DFT results

Compound & Symmetry & Functional & Calculated E$_g$,dir − E$_g$ (G0W0, no excitonic effects) [eV] \\
\hline
CaO$_2$ & Pa$\bar{3}$ & G0W0 from r²SCAN & 0.11 \\
CsH$_4$S$_4$Sc & I$\bar{4}$ & G0W0 from r²SCAN & 0.20 \\
LiMg2AlF8 & Cmm2 & G0W0 from r²SCAN & 0.00 \\
Cs2HfF6 & P-3m1 & G0W0 from r²SCAN & 0.00 \\